Task: estimate the rev-vdW-DF2 result for diffusion of subsurface N toward the stepped Ir(211) surface (7 N adatoms per cell (9.6 per nm²), the least tightly bound one going from its lowest-energy absorbed state 2.15–4.3 Å deep to the lowest-energy one up to 2.15 Å deep, the rest staying on the surface) (remark: not checked against measurements).
Answer: overall barrier (without zero-point energy) 1.45 eV, zero-point correction to the barrier -0.05 eV and rate prefactor (300 °C) 1.1e+13 s⁻¹

Task: estimate the DFT-HSE06 result for interstitial H in amorphous In2O3 (in cells of 150 atoms) (150-atom supercell, sample 3) (remark: a learned potential made the glass; not checked against measurements; the RPA puts such levels lower in energy).
Answer: transition level below conduction band (+1/-1, between each charge's most stable site, counting only the hydride at -1) -1.58 eV

Task: estimate the r²SCAN with HSE06 band edges result for substitutional Bi on the Mg site (Bi_Mg) in cubic MgSe4Zn3 (P-43m) (ordered phase of the alloy) (remark: a further charge may be stable).
Answer: highest stable charge 1 e and lowest stable charge 0.00 e

Q: What does DFT-HSE06 give for Ga vacancy near the pseudomorphic Al0.25Ga0.75N/GaN(0001) interface (interface 1: Ga-polar GaN(0001) against Al0.25Ga0.75N, site 6.2 Å into GaN with 4 N neighbours) (remark: one site in one model; this method missed its lab check)?
A: The vertical level above valence band of GaN (charge 0 to -1) is 1.84 eV, the relaxation energy after the vertical transition (charge 0 to -1) is 0.45 eV, the vertical level above valence band of GaN (charge -1 to 0) is 0.92 eV, the relaxation energy after the vertical transition (charge -1 to 0) is 0.47 eV and the mass-weighted displacement ΔQ between the charge states (0/-1) is 1.7 amu^½ Å.

Task: estimate the harmonic transition-state theory on r²SCAN+rVV10//rev-vdW-DF2 result for the reaction Ru(CH2CHCH2)2(cod)* → Ru(CH2CHCH2)2* + cod* on Ru(0001) precovered with 1.9 CH2CHCH2 per nm² (1.59 nm² cell, cod: 1,5-cyclooctadiene) (remark: the same calculation in rev-vdW-DF2 missed its lab check on clean surfaces' barriers; DFT didn't follow the whole path; the saddle is mainly another motion than the bond's breaking; may be too fast, as any rise to the separated fragments isn't counted).
Answer: log10 of the forward rate constant in s⁻¹ (200 °C) -3.2, log10 of the forward rate constant in s⁻¹ (300 °C) 0.0, log10 of the forward rate constant in s⁻¹ (400 °C) 2.2 and log10 of the reaction probability per collision from the gas (300 °C, if the layer doesn't block it) -3.2

Q: What does r²SCAN ΔSCF give for a Ga atom (with a share of the trapped electrons; neighbours O at 1.89, 1.93 and 1.96 Å; H at 2.13 Å; nearest metal Ga at 2.51 Å; 1.59 Å from the defect) at an O vacancy holding one H (charge -1; as H on metal; the missing O was bonded to 3 Ga; nearest metals Ga at 1.6 Å, Ga at 2.1 Å, Ga at 2.2 Å, Zn at 3.2 Å and Ga at 3.6 Å) in amorphous Ga-Zn-O with Ga:Zn = 5:1 (remark: not checked against measurements; a learned potential made the glass; metals trap two of the electrons; without the cell's charged background, about 0.2 eV higher per unit of positive charge)?
A: The core-level Ga 2p binding-energy shift (relative to its element's mean in the defect-free film) is -0.24 eV.

Q: What does DFT-r2SCAN give for an O atom (bonded to 2 In and 1 Ga; to 3 In and 1 Ga without the defect; 3.39 Å from the defect) at interstitial H (charge +1; as a hydroxyl; nearest metals Ga at 2.4 Å, In at 2.6 Å, In at 2.7 Å, In at 2.8 Å and In at 3.1 Å) in amorphous In-Ga oxide (In:Ga = 3:1) (remark: such values missed their lab check; a learned potential made the glass)?
A: The quadrupole coupling C_Q of ¹⁷O is 3.14 MHz and the field-gradient asymmetry η is 0.31.

Task: estimate the r²SCAN on r²SCAN+rVV10 geometries result for a C atom (in C9H15Pt; bonded to 2 H and C, and to Pt of the surface) of the adsorbed product of the step Pt(MeCp)Me3 → C9H15Pt* + H* (Pt(MeCp)Me3 dissociates at a C-H bond of the ring's methyl) on pristine Pt(111) (coverage = 0.94/nm2) (remark: the program warned about the relaxation's electronic state; the product may have lower forms).
Answer: Bader charge of C (ground state) -0.01 e, Bader charge of C (with the core hole, counting its charge) -1.07 e and adsorbate's gain of Bader electrons with the core hole (which overstates the charge transfer) 0.84

Q: What does DFT-r2SCAN give for substitutional Si on the Zr site paired with substitutional Cl on the O site (Si_Zr–Cl_O) in monoclinic O2Zr (P2_1/c) (defect charge +1, O site with CN = 3, host d(O–Zr) = 2.05–2.16 Å) (remark: such values missed their lab check)?
A: The initial-state O 1s binding-energy shift from the perfect crystal (one atom 2.0 Å from the defect's centre, the lower in value of 2 sorts there) is 0.27 eV, the initial-state O 1s binding-energy shift from the perfect crystal (one atom 2.0 Å from the defect's centre, the higher in value of 2 sorts there) is 0.35 eV, the initial-state O 1s binding-energy shift from the perfect crystal (one atom 2.1 Å from the defect's centre) is 0.12 eV, the initial-state O 1s binding-energy shift from the perfect crystal (one atom 2.2 Å from the defect's centre) is 0.10 eV, the initial-state O 1s binding-energy shift from the perfect crystal (one atom 2.8 Å from the defect's centre) is -0.46 eV and the initial-state O 1s binding-energy shift from the perfect crystal (one atom 2.9 Å from the defect's centre) is 0.59 eV.

Task: estimate the DFT-r2SCAN result for substitutional Mg on the Si site paired with substitutional B on the Si site (Mg_Si–B_Si) in 4H-CSi (P6_3mc) (4H polytype, charge 0, C1 symmetry, local vibrational mode: the 2nd highest of 3, in a phonon gap) (remark: its lab check passed, but had no case like this; the ground state's spin is unsure).
Answer: harmonic wavenumber 674 cm-1 and harmonic wavenumber (¹⁰B in place of ¹¹B at the defect's B) 680 cm-1

Task: estimate the DD-r²SCAN result for an interstitial N atom paired with substitutional Nb on the Hf site (N_i–Nb_Hf) in monoclinic HfO2 (P2_1/c) (most stable geometry for each charge state) (remark: not checked against measurements).
Answer: lowest principal value of the elastic dipole (positive if it expands the crystal) (charge +2, Fermi level at the valence band top) -6.2 eV, middle principal value of the elastic dipole (positive if it expands the crystal) (charge +2, Fermi level at the valence band top) 3.7 eV and highest principal value of the elastic dipole (positive if it expands the crystal) (charge +2, Fermi level at the valence band top) 7.2 eV

Q: What does r²SCAN+rVV10 give for a substrate-free Hf0.5Zr0.5O2 film with a thickness of 8 cation layers, cut parallel to the (011) plane of the polar Pca21 crystal (adsorbed OH⁻/H⁺ pairs at 1 per 37 Å² (anion on the positive face, cation on the negative), alternately stacked Hf and Zr planes, polar direction parallel to c) (remark: not checked against measurements; the bare film is only metastable; sensitive to the arrangement of H)?
A: The change in ionisation energy from the bare film (from the bulk band edge, mean of both faces) is 0.52 eV.

Q: What does DD-PBE0 on HSE06 geometries give for substitutional Mo on the Ti site (Mo_Ti) in antiferrodistortive O3SrTi (charge +1, spin 1/2, about C1 symmetry, nucleus: O with 1 Ti at 1.93 Å, 1 Mo at 2.00 Å and 2 Sr at 2.70 to 2.76 Å, 2.0 Å from the atom with the most spin) (remark: some of the distortion may be the host's own)?
A: The isotropic ¹⁷O hyperfine coupling a is 1.21 MHz, the axial ¹⁷O hyperfine coupling b (A∥ = a + 2b) is -5.50 MHz, the quadrupole coupling eQVzz/h of ¹⁷O is -1.78 MHz and the net spin on the atom (in its Voronoi cell) is 0.043 electrons.

Q: What does ωB97M-V/SMD//B3LYP-D4 with 12 explicit outer waters give for [Cr(C5H7O2)(OH)(H2O)3]⁺(aq) (octahedral, quartet, ligand bound by 2 carbonyl O; ligand, in any protonation state: acetylacetonate)?
A: The total intrinsic atomic orbital charge on the outer waters is 0.22 e.

Q: What does G0W0@ωB97X-D3(BJ)//ωB97X-D3(BJ) give for gaseous Cu(allyl) (name: (allyl)copper) (remark: not checked against measurements)?
A: The binding energy of occupied level 1 (counted from the highest, with levels of like energy grouped) is 7.8 eV, the binding energy of occupied level 2 (counted from the highest, with levels of like energy grouped) is 9.7 eV, the binding energy of occupied level 3 (counted from the highest, with levels of like energy grouped) is 10.0 eV, the binding energy of occupied level 4 (counted from the highest, with levels of like energy grouped) is 11.5 eV, the binding energy of occupied level 5 (counted from the highest, with levels of like energy grouped) is 12.0 eV and the binding energy of occupied level 6 (counted from the highest, with levels of like energy grouped) is 12.9 eV.

Task: estimate the r²SCAN with half a core hole result for an O atom (neighbours Ga at 1.80 Å (which has 4 O), Ga at 1.84 Å (4 O), Ga at 2.10 Å (5 O); 2.5 Å from the defect) at an O vacancy (charge 0; the missing O was bonded to 4 Ga; nearest metals Ga at 1.2 Å, Ga at 1.7 Å, Ga at 2.2 Å, Ga at 2.5 Å and Ga at 3.5 Å) in amorphous Ga2O3 (1 eV broadening, energy scale calibrated to ZnO's measured peak) (remark: such values missed their lab check; a learned potential made the glass).
Answer: onset of the O K-edge absorption (where the cross-section reaches 0.25 Mb) 532.59 eV, centroid of the O K-edge absorption (over 528 to 548 eV) 539.27 eV, peak energy of the O K-edge absorption (1st of 4 peaks) 534.0 eV, peak energy of the O K-edge absorption (2nd of 4 peaks) 539.3 eV, peak energy of the O K-edge absorption (3rd of 4 peaks) 543.0 eV and peak energy of the O K-edge absorption (4th of 4 peaks) 546.4 eV